## Rh2PdPt (R3m)
r²SCAN results
average volume per atom: 14.4 A^3/atom

## BaZn2S3 (Cmcm)
r²SCAN results
ΔE_f: -1.36 eV atom⁻¹

## Cd2F2S (P-3m1)
r2SCAN+rVV10 results
D_calc: 6.21 g/cm³
energy relative to competing phases: 27 meV per atom
cohesive energy: 3.31 eV atom⁻¹

## B(OMe)(NMe2)2, 400 °C
PySCF (B3LYP, small basis) results
transition state energy E_TS on the oxide surface: 0.61 eV
reaction energy on oxide: -0.62 eV
log10 of the selectivity ratio in favor of oxide: 3.65
log10 of the precursor exposure needed to coat the hole, in Pa·s: 7.18
log10 fractional coverage, slower-reacting surface: -3.17

## LiMgNi3Tb3 (Cm)
PBEsol results
remark: 4f levels left out
calculated energy band gap: 0.00 eV

## NiZrS2 (P3m1)
HSE06 results
net spin moment: 0.00 μB/atom

## Au in a dilute Cu–Au alloy at 620 °C and −1.5 GPa
PBEsol results
remark: positive pressure is hydrostatic tension
solute-vacancy binding energy E_b: 0.156 eV
activation barrier for impurity exchange with a neighbouring vacancy: 0.820 eV
solute relaxation volume Ω_rel: 6.63 Å3

## Pb2ZnF6 (P42/ncm)
r²SCAN results
D_calc: 7.76 g/cm³
cohesive energy: 3.95 eV atom⁻¹

## B4LiNaO7 (Fdd2)
r²SCAN results
ΔE_f: -2.57 eV atom⁻¹

## Ba–O in Ga32In4N36
VASP (HSE06 on PBE+U geometries) results
transition level referenced to the VBM: 0.7691 eV
PL emission energy: 1.57 eV
radiative electron trapping coefficient: 0.679 10⁻¹³ cm³/s

## NaPo2Y (I4_1/amd)
r2SCAN+rVV10 results
D_calc: 6.69 g/cm³
energy relative to competing phases: 45 meV per atom
cohesive energy: 3.84 eV atom⁻¹

## In2MgS4 (Fd-3m), interstitial H
r2SCAN, against HSE06's band edges results
distance of the deepest charge transition level from the closer band edge: 0.49 eV
interstitial hydrogen donor depth E_C − E_D: 0.49 eV
acceptor CTL w.r.t. VBM: 2.26 eV

## F4LuNa (P4/mmm)
r²SCAN results
ΔE_f: -3.94 eV atom⁻¹

## (001) surface of silicon after addition of 1 N and 3 O (geometry 004560)
Our DFT code (PBEsol) results
ΔE vs. initial structure: 0.57 eV

## AgLaO2 (R-3m)
r²SCAN results
calculated lowest direct bandgap: 3.46 eV

## KRhS2 (R-3m)
the study of doping limits (r2SCAN+rVV10, against HSE06's band edges) results
p-type pinning level E_pin − E_VBM: -0.76 eV
n-type doping limit below the CBM: 0.54 eV